Simulation summary

zinc-blende ZnS, Te on the S site (Te_S) by DFT-HSE06 (remark: a charge may not be stable) → highest stable charge q 1 e, lowest stable charge state q 0.00 e
B3 aluminium phosphide, Rh on the Al site (Rh_Al) by DFT-HSE06 (remark: a charge may not be stable) → highest stable charge q 2 e
diamond-cubic Ge (Fd-3m), Ce on Ge's site by DD-RSH-CAM (remark: a charge may not be stable; a further charge may be stable; this method missed its lab check) → highest stable charge q 1 e
greenockite (cadmium sulphide), Pt in an interstitial position (Pt_i) by DFT-HSE06 (remark: a lower state may be missing; a further charge may be stable; this method missed its lab check) → highest stable charge q 2 e, lowest stable charge state q 0.00 e
monoclinic zirconium dioxide, P on the O site (P_O), Wyckoff position 4e, coordinated by 3 Zr and 1 O at an average distance of 2.21 Å by DD-RSH-CAM (remark: this method missed its lab check) → highest stable charge q 7 e
Al2SbAs (P-4m2), Ar in an interstitial position (Ar_i), chemically ordered alloy by r2SCAN+rVV10 with HSE06 band edges (remark: the carriers may be the host's own; a charge may not be stable; a lower state may be missing; a further charge may be stable) → highest stable charge q 2 e, lowest stable charge state q 0.00 e
1T-hafnium disulphide (P-3m1), Ti on the Hf site (Ti_Hf) by DD-RSH-CAM (remark: this method missed its lab check) → highest stable charge q 0.00 e, lowest stable charge state q -1 e
silicon carbodiimide nitride (Si2CN4) (Aea2), Li on the Si site (Li_Si) by DD-RSH-CAM (remark: a further charge may be stable) → highest stable charge q 3 e, lowest stable charge state q -3 e
MgAl2O4 spinel (Fd-3m), Sr on Mg's site by DFT-HSE06 (remark: a charge may not be stable) → highest stable charge q 2 e
Al4Sb3As (P-43m), Pt in an interstitial position (Pt_i), chemically ordered alloy by DD-RSH-CAM (remark: a lower state may be missing; a charge may not be stable; this method missed its lab check) → highest stable charge q 1 e, lowest stable charge state q 0.00 e
Ge4SeS3 (P-1), F on the S site (F_S), chemically ordered alloy, 2i site, 3 Ge neighbors, mean bond length 2.44 Å by r2SCAN+rVV10 with HSE06 band edges (remark: this method missed its lab check) → highest stable charge q 1 e, lowest stable charge state q -1 e
dysprosia (Dy2O3) (Ia-3), As on the O site (As_O) by DFT-HSE06 (remark: a charge may not be stable; the carriers may be the host's own; a further charge may be stable; not checked against measurements) → highest stable charge q 7 e